First-principles data

The initial uptake of MoO2Br2 after the inhibitor bis(dimethylamino)dimethylsilane (100 Pa; a full layer wherever it stays) on clean Mo(110) vs. a-Si3N4 bearing 4.3 NH2/nm² and 4.3 NH/nm² (precursor pressure of 10 Pa) was studied in transition-state theory on optB88-vdW//r²SCAN+rVV10 (no better than guessing on published processes) (remark: r2SCAN+rVV10 missed its lab check on sticking probabilities; first steps on ideal surfaces, not a film's selectivity; one patch of a glass that a learned potential made; the slab has a lower form; this approach missed its lab check on selectivity; uptake on Mo(110) is rough), where its log10 of the uptake rate ratio of Mo(110) to Si3N4 at 250 °C equals 0.0, its log10 of the uptake rate ratio of Mo(110) to Si3N4 at 400 °C equals 0.0 and its log10 of the uptake rate ratio of Mo(110) to Si3N4 at 550 °C equals 0.1.